First-principles data

r2SCAN+rVV10 run on In2TeSe2 (space group I41md, No. 109) finished: formation energy from the elements = -0.58 eV atom⁻¹